Calculated properties

formula	space group	case	theory	result	measured
cubic SrF$_{2}$	Fm-3m, #225	-	GGA-PBE	ΔH$_{f}$ -3.93 eV atom⁻¹	formation enthalpy -1217 kJ/mol (fluorite)
GeSc$_{2}$Se$_{2}$S$_{2}$	Imm2, #44	-	r²SCAN0	computed bandgap energy 2.30 eV	-
In$_{3}$AlN$_{4}$	P3m1, #156	-	HSE06 hybrid DFT	computed widest gap in the density of states around E$_{F}$ 1.175 eV; computed E$_{gap}$ (HOMO-LUMO) 1.175 eV	-
Sb$_{2}$Se$_{3}$	Pnma, #62	-	DFT-LDA	computed bandgap energy 0.69 eV	band gap 1.2 eV (orthorhombic, 0 K, approximate)
B$_{2}$NAs	Cm, #8	(0 1 0) surface plane, 4.2 Å film	GGA-PBE	mean nearest-neighbor separation 1.586 angstrom; distance between the top and bottom atomic planes of the slab 2.764 angstrom; shortest interatomic distance 1.397 angstrom	-
CrB$_{4}$	Immm, #71	substitutional vanadium on the Cr site, 25% V	PW91	DOS near E$_{F}$ (about ±0.4 eV) 0.192 states/eV per atom	-
RbScO2	P63/mmc	-	SevenNet-l3i5 (machine-learned potential)	ΔH$_{f}$ -2.67 eV atom⁻¹	-
GaAlAsBi	R3m	-	PET-OMat-S (machine-learned potential)	ΔH$_{f}$ -0.08 eV atom⁻¹	-